Q: What does Boltzmann equation in PET-MAD, on a structure that the potential relaxed and DFT didn't give for cesium lanthanum copper telluride (CsLaCu2Te3) (P31m) (temperature: 300)?
A: The average lattice thermal conductivity at 300 K from the Boltzmann transport equation with a machine-learned potential is 0.60 W m⁻¹ K⁻¹, the MLIP-BTE lattice thermal conductivity κL in the best-conducting direction at 300 K is 0.70 W m⁻¹ K⁻¹, the lattice thermal conductivity along the least conductive direction at 300 K (BTE, machine-learned potential) is 0.40 W m⁻¹ K⁻¹, the anisotropy factor κ_lat(max)/κ_lat(min) at T = 300 K from the BTE with MLIP force constants is 1.76, the average isotopically pure lattice thermal conductivity at 300 K (BTE, machine-learning potential) is 0.60 W m⁻¹ K⁻¹ and the average phonon linewidth-to-frequency ratio at 300 K from the Boltzmann transport equation with a machine-learned interatomic potential is 4.6 %.

Q: What does Boltzmann equation in PET-MAD, on a structure that the potential relaxed and DFT didn't give for Cs3InP2 (Ibam) (temperature: 300)?
A: The average lattice thermal conductivity at 300 K from the Boltzmann transport equation with a machine-learned potential is 0.66 W m⁻¹ K⁻¹, the MLIP-BTE lattice thermal conductivity κL in the best-conducting direction at 300 K is 1.02 W m⁻¹ K⁻¹, the lattice thermal conductivity along the least conductive direction at 300 K (BTE, machine-learned potential) is 0.45 W m⁻¹ K⁻¹, the anisotropy factor κ_lat(max)/κ_lat(min) at T = 300 K from the BTE with MLIP force constants is 2.24, the average isotopically pure lattice thermal conductivity at 300 K (BTE, machine-learning potential) is 0.66 W m⁻¹ K⁻¹ and the average phonon linewidth-to-frequency ratio at 300 K from the Boltzmann transport equation with a machine-learned interatomic potential is 3.0 %.

Task: estimate the Boltzmann equation in PET-MAD, on a structure that the potential relaxed and DFT didn't result for CsIn3Ga2Te8 (C2/m) (temperature: 300).
Answer: average lattice thermal conductivity at 300 K from the Boltzmann transport equation with a machine-learned potential 0.46 W m⁻¹ K⁻¹, MLIP-BTE lattice thermal conductivity κL in the best-conducting direction at 300 K 0.87 W m⁻¹ K⁻¹, lattice thermal conductivity along the least conductive direction at 300 K (BTE, machine-learned potential) 0.16 W m⁻¹ K⁻¹, anisotropy factor κ_lat(max)/κ_lat(min) at T = 300 K from the BTE with MLIP force constants 5.29, average isotopically pure lattice thermal conductivity at 300 K (BTE, machine-learning potential) 0.46 W m⁻¹ K⁻¹ and average phonon linewidth-to-frequency ratio at 300 K from the Boltzmann transport equation with a machine-learned interatomic potential 5.7 %

Q: What does Boltzmann equation in PET-MAD, on a structure that the potential relaxed and DFT didn't give for copper rhenium nitride (CuReN2) (P63/mmc) (temperature: 300)?
A: The average lattice thermal conductivity at 300 K from the Boltzmann transport equation with a machine-learned potential is 82.46 W m⁻¹ K⁻¹, the MLIP-BTE lattice thermal conductivity κL in the best-conducting direction at 300 K is 85.26 W m⁻¹ K⁻¹, the lattice thermal conductivity along the least conductive direction at 300 K (BTE, machine-learned potential) is 76.84 W m⁻¹ K⁻¹, the anisotropy factor κ_lat(max)/κ_lat(min) at T = 300 K from the BTE with MLIP force constants is 1.11, the average isotopically pure lattice thermal conductivity at 300 K (BTE, machine-learning potential) is 87.61 W m⁻¹ K⁻¹ and the average phonon linewidth-to-frequency ratio at 300 K from the Boltzmann transport equation with a machine-learned interatomic potential is 0.4 %.